formula & space group & system & functional & remark & result \\
\hline
Fe2Ni7 & P-62m, #189 & neutral Ni-on-Fe antisite defect, 27 atoms/cell & DFT-PBEsol & - & density of states within about 0.4 eV of the Fermi level 1.154 states/eV per atom; spin polarisation near the Fermi level -54.03 %; net spin moment of the cell 26.9 μB; largest spin moment on one atom 2.717 μB \\
Cu2Te & C2/m, #12 & - & rVV10 & - & density of states within about 0.4 eV of the Fermi level 0.267 states/eV per atom \\
InGa7N7As & Pm & - & DFT-r2SCAN & - & density of states within about 0.4 eV of the Fermi level 0.055 states/eV per atom \\
TiCu2Ga & Fm-3m, #225 & Zn-on-Cu substitution, on 1 of 16 sublattice sites & DFT-HSE06 & - & density of states within about 0.4 eV of the Fermi level 0.329 states/eV per atom \\
Hf5Te4 & I4/m & - & r2SCAN+SOC & - & density of states within about 0.4 eV of the Fermi level 0.553 states/eV per atom \\
Sc4P3Te & P63/mmc & - & MS1 & - & density of states within about 0.4 eV of the Fermi level 0.260 states/eV per atom \\
NbSn2Se2S4 & C2/m, #12 & - & r2SCAN+D3(BJ) & - & density of states within about 0.4 eV of the Fermi level 0.286 states/eV per atom; energy of mixing from NbSn2S6 and NbSn2Se6 in the C2/m structure 10.22 meV/atom \\
Nb5W3 & Cmmm & - & r2SCAN+SOC & - & density of states within about 0.4 eV of the Fermi level 0.910 states/eV per atom \\
Mg4GaSn3 & P4/mmm, #123 & neutral Ga-on-Sn antisite defect (site 1 of 2), 32 atoms/cell & DFT-r2SCAN & doubtful & density of states within about 0.4 eV of the Fermi level 0.408 states/eV per atom \\
CoNiAl6 & P-6m2, #187 & Pt-on-Ni substitution, on 1 of 4 sublattice sites & DFT-PBEsol & - & density of states within about 0.4 eV of the Fermi level 0.347 states/eV per atom \\
TaCo3 & P63/mmc, #194 & - & DFT-PBEsol & - & density of states within about 0.4 eV of the Fermi level 1.087 states/eV per atom \\
YAu5 & F-43m, #216 & neutral Y-site vacancy, 24 atoms/cell & DFT-HSE06 & - & density of states within about 0.4 eV of the Fermi level 0.361 states/eV per atom \\
Sr4Ti4O11 & Pmm2, #25 & P-on-O substitution (site 1 of 5), on 1 of 22 sublattice sites & SCAN+rVV10 & - & density of states within about 0.4 eV of the Fermi level 0.275 states/eV per atom; spin polarisation near the Fermi level 51.80 %; net spin moment of the cell 2.98 μB; largest spin moment on one atom 0.633 μB \\
Zr2PdGa & P4/mmm, #123 & Al-on-Ga substitution, doped with 12.5% aluminum & DFT-r2SCAN & - & density of states within about 0.4 eV of the Fermi level 0.733 states/eV per atom \\
Ca3Ga2Ge4 & C2/m, #12 & In-on-Ge substitution (next to 1 Ga and 2 Ge), on 1 of 12 sublattice sites & rev-vdW-DF2 & - & density of states within about 0.4 eV of the Fermi level 0.248 states/eV per atom \\
Y4Zn3Al & R-3m, #166 & - & HSE12 & - & density of states within about 0.4 eV of the Fermi level 0.517 states/eV per atom \\